First-principles data

Crystal  Space group  Case  Theory  Remark  Result
TaTiO$_3$N  No. 19  -  r2SCANh  -  calculated smallest direct band-gap energy E$_g$,dir 3.30 eV; calculated band gap including spin-orbit coupling 3.26 eV; D$_{calc}$ 7.96 g/cc; energy relative to competing phases 66 meV per atom
Pt$_2$ScGe  No. 63  -  PBEsol  -  E$_{form}$ -1.0 eV/atom
HgCu  No. 63  without spin polarization  r²SCAN  -  calculated electronic band gap 0.0 eV
ScTe3  Cmcm  -  r2SCAN+rVV10, harmonic  -  lowest optical phonon frequency ω$_{opt}$(Γ) in r2SCAN (< 0 if imaginary) 30 cm-1; highest Γ-point phonon frequency without LO-TO splitting (r2SCAN) 205 cm-1; lowest r2SCAN vibrational frequency among modes that double the unit cell (negative for an imaginary mode) 15 cm-1; frequency of the most unstable phonon mode from r2SCAN (negative, or 0 if all modes are stable) 0 cm-1; r²SCAN maximum phonon frequency ω$_{max}$ 205 cm-1; r2SCAN phonon frequency averaged over all modes 109 cm-1
V$_3$Sr$_4$C$_3$Cl$_4$F$_4$  No. 63  wavelength: 555, thickness: 200  r²SCAN  -  color coordinate b* 2; chroma 2; solar absorptivity of a planar surface 76 %; daylight transmittance at a film thickness of 200 nm 3 %; width of the energy window where the principal components of Re ε differ in sign 0.04 eV; ΔR between polarizations at 555 nm 0 points
NiTl$_2$As$_4$Se$_8$  No. 2  -  r2SCAN+rVV10  -  D$_{calc}$ 5.89 g/cc; energy relative to competing phases 48 meV per atom; cohesion energy 3.11 eV/atom
V3OsN  Pm-3m  -  r²SCAN  -  incompressibility 275 GPa
BaPr5P4  P-3m1  no spin  r2SCAN+rVV10  -  D$_{calc}$ 5.07 g/cc; electronic density of states at the Fermi level N(E$_F$) 0.351 per eV per atom
Hf7TiO16  P1  -  HSE06  -  calculated electronic band gap 4.8 eV
Ga$_6$O$_3$N$_4$  No. 44  -  r²SCAN  -  D$_{calc}$ 5.34 g/cc; energy relative to competing phases 67 meV per atom; cohesion energy 4.58 eV/atom
MnTlO$_2$  No. 2  -  r2SCAN+U  -  maximum local magnetic moment 3.25 μ_B; μ_0M_s 0.00 T; magnetic energy difference ΔE = E$_{other}$ − E$_{FM}$ (lowest-energy other order) -47 meV per magnetic atom
AsTeI  No. 160  -  HSE06+D3  -  V/N 30 Å3/atom
SrLiB$_2$  No. 139  -  r2SCAN+rVV10  -  V/N 17 Å3/atom
MgKHF$_2$  No. 51  -  r2SCAN+rVV10  -  D$_{calc}$ 2.73 g/cc; energy relative to competing phases 13 meV per atom; cohesion energy 3.90 eV/atom
Hf3O  P-31m  -  PBEsol  -  E$_{form}$ -1.4 eV/atom
HfTaCN  R-3m  -  r²SCAN  -  net spin moment 0.0 μB per atom
W$_2$TaSi$_6$  No. 139  (1 0 5) surface  r²SCAN  -  γ$_{surf}$ 2.3 J m⁻²
Be$_2$B$_2$O$_5$  No. 8  temperature: 300  Boltzmann equation in r2SCAN  -  r2SCAN direction-averaged lattice thermal conductivity κ$_L$ at 300 K 103.3 W/mK; κ$_{lat}$ along the lowest-conductivity axis (T = 300 K, BTE, r²SCAN) 74.82 W/mK; ratio of largest to smallest principal lattice thermal conductivity at 300 K from the phonon Boltzmann equation at the r²SCAN level 2.12; average frequency-normalised phonon linewidth at 300 K (Boltzmann transport, r2SCAN) 0.30 %; relative coherence contribution to the lattice thermal conductivity at 300 K (BTE, r2SCAN) 0.00 %
L10 IrMn  -  (2 0 1) surface  r²SCAN  -  γ$_{surf}$ 2.6 J m⁻²
OsSiTe  No. 14  -  r²SCAN  -  electronic part of the relative permittivity at the r²SCAN level 17.31
Ca$_2$Te$_7$O$_{16}$  No. 5  (1 1 0) surface  r²SCAN  -  γ$_{surf}$ 0.3 J m⁻²
Ca2Ta2O7  Fd-3m  (111) surface  r²SCAN  may be polar  γ$_{surf}$ 2.2 J m⁻²
LaBa$_4$O$_5$  No. 79  -  r²SCAN  -  shear modulus G 39 GPa; Young's modulus E 99 GPa
anti-Ruddlesden-Popper Na$_4$OI$_2$  -  -  r2SCAN+rVV10  -  net spin moment 0.0 μB per atom